DFT results

1. V_O near the a-La2O3/a-HfO2 interface, 3.5 Å into the amorphous La2O3 from interface 1, at a site bonded to 4 La, Fermi level at the VBM of amorphous La2O3, against O2 molecules: HSE06 hybrid DFT (remark: one site in one model; a lower electronic state wasn't relaxed; includes a wider rearrangement of the stack; not converged with the cell's size; not checked against measurements) formation energy (q = -2) 14.77 eV
2. acac adsorbed on Al-terminated θ-CuAl2(001) precovered with 10.9 Al per nm², 1.83 nm² cell, acac: acetylacetonate: RPBE//rev-vdW-DF2 (remark: the same calculation in rev-vdW-DF2 missed its lab check on clean surfaces; the surface itself rearranges; the layer rearranges into a higher form than its reference, and a lower one may exist) formation energy relative to CH4(g), H2O(g) and H2(g) 5.19 eV